alpha-Al2O3 (R-3c), Ca on Al's site next to Mg on Al's site, charge -1, spin 1/2, about C1 symmetry, nucleus: Al with 6 O at 1.85 to 1.98 Å, 1.85 Å from the atom with the most spin by r2SCAN on HSE06 geometries (remark: the isotropic part lacks core polarization) → a$_{iso}$(²⁷Al) -12.7 MHz, axial part b of the aluminum-27 hyperfine interaction (A∥ = A$_{iso}$ + 2b) 0.89 MHz
wurtzite AlN (P6$_3$mc), vacancy–Zr complex (V$_{N}$–Zr$_{Al}$), charge 0, spin 1, about Cs symmetry, nucleus: Al with 4 N at 1.88 to 1.90 Å, 3.31 Å from the atom with the most spin, mean of 2 alike by PBEsol on HSE06 geometries (remark: the isotropic part lacks core polarization) → a$_{iso}$(²⁷Al) 5.60 MHz, axial part b of the aluminum-27 hyperfine interaction (A∥ = A$_{iso}$ + 2b) 0.60 MHz